At the DFT (r2SCAN) level, Ba2CaTaO6 (C2/m, No. 12) shows a density of states within about 0.4 eV of the Fermi level of 0.861 states/eV per atom. At the DFT-PBEsol level, MgIn2AlSn2 (Ibam) (remark: doubtful) shows a density of states within about 0.4 eV of the Fermi level of 0.348 states/eV per atom. At the DFT-PBEsol level, Zr2N2Te (P-3m1, No. 164) shows a density of states within about 0.4 eV of the Fermi level of 0.134 states/eV per atom. At the HSE12s level, Pd2AgTe4 (Fd-3m, No. 227) shows a density of states within about 0.4 eV of the Fermi level of 0.480 states/eV per atom. At the DFT (r2SCAN) level, a strontium-for-calcium substitution (18-fold site) in CaPt3PdB (P6/mmm, No. 191) (dopant: Sr, 25%) shows a density of states within about 0.4 eV of the Fermi level of 0.437 states/eV per atom. According to r2SCAN+rVV10, a neutral iron vacancy in SrRuFeGe2 (I-4m2, No. 119) (25 atoms/cell) has a density of states within about 0.4 eV of the Fermi level of 0.490 states/eV per atom, a spin polarisation near the Fermi level of -16.71 %, a net spin moment of the cell of 9.361 μB and a largest spin moment on one atom of 2.713 μB. According to SCAN, L12 TiIr3 has a density of states within about 0.4 eV of the Fermi level of 0.677 states/eV per atom. According to MS0, Hf2Ge (I4/mcm, No. 140) has a density of states within about 0.4 eV of the Fermi level of 0.429 states/eV per atom. At the hybrid DFT (HSE06) level, Chevrel-phase Mo6BiSe8 shows a density of states within about 0.4 eV of the Fermi level of 0.302 states/eV per atom. According to DFT (r2SCAN), TiSnSb (Fddd, No. 70) has a density of states within about 0.4 eV of the Fermi level of 0.582 states/eV per atom. According to rMS-RPBEl, Pd6HfGe4 (P-6m2, No. 187) has a density of states within about 0.4 eV of the Fermi level of 0.342 states/eV per atom. At the DFT (r2SCAN) level, Fe substituting for Cu (site 3 of 3) in TiCu3Zn4 (P4/mmm) (1 in 12) shows a density of states within about 0.4 eV of the Fermi level of 0.427 states/eV per atom, a spin polarisation near the Fermi level of -8.26 %, a net spin moment of the cell of 7.76 μB and a largest spin moment on one atom of 2.984 μB. At the PBEsol+SOC level, Li3CeAs2 (P-3m1, No. 164) shows a density of states within about 0.4 eV of the Fermi level of 1.247 states/eV per atom, a largest spin moment on one atom of 0.768 μB and a largest orbital moment on one atom, in size of 0.690 μB. At the DFT (LDA) level, a tin-for-silicon substitution in Sr3Al2Si2 (Immm, No. 71) (dopant: Sn, 25%) shows a density of states within about 0.4 eV of the Fermi level of 0.372 states/eV per atom. According to hybrid DFT (HSE06), Ba3Ga2Al3 (P63/mmc) has a density of states within about 0.4 eV of the Fermi level of 0.340 states/eV per atom. At the rMS-RPBEl level, Ti6Al3C2N (P6322) shows a density of states within about 0.4 eV of the Fermi level of 0.400 states/eV per atom and an energy of mixing from Ti2AlN and Ti2AlC in the P63/mmc structure of -11.99 meV/atom. At the DFT (LDA) level, Zr4As3 (I-43d, No. 220) shows a density of states within about 0.4 eV of the Fermi level of 0.638 states/eV per atom. According to HSE03, CuAl7 (P1) has a density of states within about 0.4 eV of the Fermi level of 0.312 states/eV per atom. At the r2SCAN+SOC level, a germanium-for-arsenic substitution (3-fold site) in Ga2B3N3As2 (Cm, No. 8) (dopant: Ge, 25%) shows a density of states within about 0.4 eV of the Fermi level of 0.038 states/eV per atom. According to DFT (r2SCAN), a neutral barium vacancy (next to 1 Ag and 2 Rh) in Ba8Rh3Ag (R-3m, No. 166) (24 atoms/cell) has a density of states within about 0.4 eV of the Fermi level of 0.657 states/eV per atom. According to rVV10, Nb3V2W3 (Cmmm, No. 65) has a density of states within about 0.4 eV of the Fermi level of 1.120 states/eV per atom and an energy of mixing from V5W3 and Nb5W3 in the Cmmm structure of 25.90 meV/atom. At the r2SCAN+SOC level, the neutral boron interstitial in Ta3W2Mo2P7 (P3m1, No. 156) (42 atoms/cell) shows a density of states within about 0.4 eV of the Fermi level of 0.369 states/eV per atom. At the r2SCAN+SOC level, a neutral native magnesium interstitial in Mg3Si2 (P4/mbm, No. 127) (40 atoms/cell) shows a density of states within about 0.4 eV of the Fermi level of 0.284 states/eV per atom. According to SOGGA11, Mo2BC (molybdenum boron carbide) (Cmcm, No. 63) has a density of states within about 0.4 eV of the Fermi level of 0.383 states/eV per atom.